When MgTeO₄ [P2₁/c] is calculated with r2SCAN meta-GGA, the specific heat cv at 298 K is 0.494 J/g·K.
We ran r2SCAN meta-GGA on YZnAsO [R-3m] and found that its specific heat cv at 298 K is 0.366 J/g·K.
When SrMn₂P₂ [I4/mmm] is calculated with r2SCAN meta-GGA, the specific heat cv at 298 K is 0.442 J/g·K.
We ran r2SCAN+U on BiNi₂InO₆ [R3] and found that its specific heat cv at 298 K is 0.367 J/g·K.
We ran r2SCAN+U on Bi2MgMnO6 [R3] and found that its specific heat cv at 298 K is 0.333 J/g·K.
When YSi₃N₅ [P2₁2₁2₁] is calculated with r2SCAN meta-GGA, the specific heat cv at 298 K is 0.548 J/g·K.
We ran r2SCAN meta-GGA on monoclinic HfO₂ and found that its specific heat cv at 298 K is 0.268 J/g·K.
We ran r2SCAN meta-GGA on LiInW₂O₈ [C2/c] and found that its specific heat cv at 298 K is 0.357 J/g·K.
When K₂NiF₆ [Fm-3m] is calculated with r2SCAN+U, the specific heat cv at 298 K is 0.740 J/g·K.
We ran r2SCAN+U+rVV10 on NiMn2O8 [P-3] and found that its specific heat cv at 298 K is 0.648 J/g·K.
When 2H-AgAlO₂ is calculated with r2SCAN meta-GGA, the specific heat cv at 298 K is 0.436 J/g·K.
When Ag₂HgGeTe₂S₂ [C2] is calculated with r2SCAN+rVV10, the specific heat cv at 298 K is 0.234 J/g·K.